Simulation summary

## (2×2)-O_fcc/Ir(111) at θ_O = 0.25, surface Ir atom (bonded to O and 9 Ir, and to Cr of the adsorbate; 1.2 Å below the adsorbate-free surface's top heavy atom; one of 2 alike) beside reacted Cr(CO)6 (split into C4CrO4 (on Ir), CO2 (with O from the slab, with no bond to the surface) and CO (on Ir)), surface concentration Γ = 0.98 nm⁻²
RPBE ΔSCF on r2SCAN+rVV10 geometries results
remark: its lab check passed, but had no case like this; other products may be lower
Ir 4f7/2 core-level binding energy (CLBE, Fermi-level reference, aligned to one measured peak): 60.58 eV
EB(Ir 4f7/2) − EB(substrate Ir 4f7/2): -0.23 eV